Crystal	Symmetry	System	Method	Remark	Result
amorphous HfO2 on amorphous InGaZnO4	-	Hf atom (bonded to 6 O at 1.96 to 2.41 Å; 2.8 Å from the defect's centre; 4.6 Å into the amorphous HfO2 from the interface) at interstitial H (charge +1; 3.3 Å into the amorphous HfO2 from the interface) in a stack	r2SCAN ΔSCF on HSE06 geometries	atoms' shifts narrowly missed their lab check; one small model of the interface; the frozen core made Hf's shifts 21% too large in test molecules	ΔBE(Hf 4f) vs. the interior mean of defect-free amorphous HfO2 0.27 eV
monoclinic HfO2	P21/c	F on O's site next to Y on Hf's site, charge 0, on the O site with 3 Hf at 2.04 to 2.14 Å, atom: Hf with 6 O at 2.04 to 2.22 Å and 1 F at 2.11 Å, 2.1 Å from the defect	PBEsol ΔSCF on r2SCAN geometries	such values missed their lab check, which had only other elements; the frozen core may make Hf's shifts 10 to 20% too large	ΔBE(Hf 4f) vs. defect-free bulk 0.27 eV
tetragonal HfSiO4	I4_1/amd	complex of a vacant O site and antisite Si on the Hf sublattice (VO–SiHf), charge 0, atom: Hf with 7 O at 2.10 to 2.30 Å, 2.2 Å from the defect	r2SCAN ΔSCF	such values missed their lab check, which had only other elements; the frozen core may make Hf's shifts 10 to 20% too large	ΔBE(Hf 4f) vs. defect-free bulk -0.43 eV; Hf 4f initial-state CLS vs. defect-free bulk -0.05 eV; final-state term of the Hf 4f CLS (referenced to the defect-free bulk) -0.38 eV
ordered Hf0.5Zr0.5O2	Pc	complex of N at the O position and La at the Zr position (NO–LaZr), polar orthorhombic phase, Hf and Zr in alternate (001) planes, charge +2, on the O site with 2 Hf at 2.04 to 2.13 Å and 1 Zr at 2.17 Å, atom: Hf with 6 O at 2.08 to 2.22 Å and 1 N at 2.28 Å, 2.2 Å from the defect	PBEsol ΔSCF on r2SCAN geometries	such values missed their lab check, which had only other elements; the frozen core may make Hf's shifts 10 to 20% too large	ΔBE(Hf 4f) vs. defect-free bulk 0.19 eV
amorphous SiO2 with an orthorhombic Hf0.5Zr0.5O2(100) overlayer	-	Hf atom (bonded to 1 H at 1.96 Å and 6 O at 1.97 to 2.80 Å; bonded to the added H; 1.3 Å into the orthorhombic Hf0.5Zr0.5O2 from the interface) at an O vacancy with added 2 H (charge 0; 0.3 Å into the amorphous SiO2 from the interface) in a stack	HSE06 ΔSCF	atoms' shifts narrowly missed their lab check; one small model of the interface; the alloy is an ordered stand-in; atoms move off their sites; the frozen core made Hf's shifts 21% too large in test molecules	Hf 4f CLS vs. the same atom with the defect absent -0.19 eV
TiN(111)–Hf0.5Zr0.5O2–TiN(111) sandwich structure with Hf0.5Zr0.5O2 in the orthorhombic phase	-	Hf atom (bonded to 4 O at 2.00 to 2.17 Å, 1 H at 2.24 Å and 1 Ti at 2.96 Å; bonded to the added H; 2.8 Å into the orthorhombic Hf0.5Zr0.5O2 from the electrode's outer plane that the polarization points away from) at interstitial H (1.8 Å into the orthorhombic Hf0.5Zr0.5O2 from the electrode's outer plane that the polarization points away from) in a stack	LAK ΔSCF on r2SCAN geometries	atoms' shifts narrowly missed their lab check; one small model of the interface; the stack's own moments are left out; without the defect, a final state screened by an electron from the metal, up to 1 eV under the poorly screened one; a final state screened by an electron from the metal, up to 1 eV under the poorly screened one; the frozen core made Hf's shifts 21% too large in test molecules	Hf 4f CLS vs. the same atom with the defect absent -0.03 eV
HfO2/SiO2 on Si(001)	-	Hf atom (bonded to 8 O at 2.08 to 2.46 Å; 2.1 Å into the amorphous HfO2 from the SiO2/HfO2 interface nearest the channel's upper face) in a stack	r2SCAN ΔSCF on HSE06 geometries	atoms' shifts narrowly missed their lab check; one small model of the interface; a final state kept from drawing electrons into an empty level; the frozen core made Hf's shifts 21% too large in test molecules	Hf 4f binding energy shift relative to the average inside the amorphous HfO2 0.36 eV
HfO2 on Al2O3 (both amorphous)	-	Hf atom (bonded to 5 O at 1.89 to 2.37 Å; 1.7 Å from the defect's centre; 0.5 Å into the amorphous HfO2 from the interface) at an O vacancy (charge 0; 0.5 Å into the amorphous HfO2 from the interface) in a stack	PBEsol ΔSCF on HSE06 geometries	atoms' shifts narrowly missed their lab check; one small model of the interface; the frozen core made Hf's shifts 21% too large in test molecules	ΔBE(Hf 4f) vs. the interior mean of defect-free amorphous HfO2 -0.29 eV; Hf 4f core-level shift in the initial-state approximation, relative to the average for atoms inside the amorphous HfO2 in the absence of the defect -0.15 eV; final-state shift ΔEFS(Hf 4f) vs. the mean line inside a-HfO2 without the defect -0.14 eV